Simulation summary

At the r2SCAN level, TiO2 (I41/amd) (anatase structure) shows a Bader charge of Ti (on the site beside 6 O) of 2.36 e and a Bader charge of O (on the site beside 3 Ti) of -1.18 e.

At the r2SCAN on r2SCAN+rVV10 geometries level, a surface Ti atom (bonded to 5 N, and to Co of the adsorbate; level with the adsorbate-free surface's top heavy atom) beside the adsorbed product of the step CCTBA → CO* + C11H10Co2O5* (CCTBA dissociates at its Co-C bond) on clean (100)-oriented TiN surface (surface coverage 0.86 nm⁻²) (remark: the product may have lower forms) shows a Bader charge of Ti (ground state) of 1.86 e and a Bader charge of Ti (with the core hole, counting its charge) of 1.48 e.

According to r2SCAN, the vacancy-Ti pair (V_S–Ti_Mo) in 2H-MoS2 (P63/mmc, no. 194) (2H polytype, at the measured lattice, charge 0, atom: Ti with 5 S at 2.32 to 2.39 Å, part of the defect) (remark: the ground state's spin is unsure) has a Bader charge of Ti (ground state) of 1.57 e.

At the r2SCAN level, a Ti atom (bonded to 2 N at 2.07 Å, 3 O at 2.07 to 2.29 Å and 1 F at 2.22 Å; bonded to the added F; in the electrode's outer plane that the polarization points towards) at F on N's site (1.0 Å into the electrode from the electrode's outer plane that the polarization points towards) in a stack of TiN(111)–orthorhombic Hf0.5Zr0.5O2–TiN(111) sandwich structure with its oxygen content raised by 5.6 atoms/nm² (remark: one small model of the interface; the oxide has a head-to-head domain wall) shows a Bader charge of Ti (ground state) of 1.63 e.